Calculated properties

HSE gives Ba1 Mg1 Si1 (No. 62) a calculated Eg (direct) of 0.41 eV, a density of 3.79 g/cm3 and a decomposition energy (negative if stable) of 48 meV/atom. Experiment gives Ba1 Mg1 Si1 (anti-PbFCl type, P4/nmm) a density of 3.81 g/cm³ (directly measured density). HSE predicts that scheelite-type KTcO4 (I41/a) has a calculated Eg (direct) of 5.03 eV, a calculated Eg (with SOC) of 5.02 eV, a density of 3.14 g/cm3 and a decomposition energy (negative if stable) of -153 meV/atom. r2SCAN+U predicts that Ba1 Cu1 F1 O4 P1 (No. 19) has a calculated Eg (direct) of 2.28 eV. HSE gives Sr4GeP4 (P-43n) a calculated Eg (direct) of 1.75 eV.